Simulation summary

Cs6HgP2Te (R-3m) was studied in PBE, where its calculated Eg equals 0.9 eV.
Within HSE06, the mercury fluoride HgF2 (Pnma) is found to have a calculated Eg of 2.7 eV.